Simulation summary

| formula | symmetry | theory | λ at the reflectance dip [nm] | minimum reflectance of the dip [%] |
|---|---|---|---|---|
| Zn2Cu2CaBa | P-3m1, No. 164 | r²SCAN | 630 | 63 |
| PrCoSi | P4/nmm | r²SCAN | 440 | 37 |
| InCuNb2 | P4/mmm, No. 123 | r²SCAN | 580 | 48 |
| La3B2N4 | Immm, No. 71 | r²SCAN | 740 | 19 |
| La2Bi2TeSe | P4mm | r²SCAN+rVV10 | 640 | 28 |
| Ir5Zr4Mg | P4/mmm, No. 123 | r²SCAN | 460 | 41 |
| ZrInTe2 | R3m, No. 160 | r²SCAN+rVV10 | 520 | 32 |
| ZnPt6La2B | R-3m, No. 166 | r²SCAN | 660 | 52 |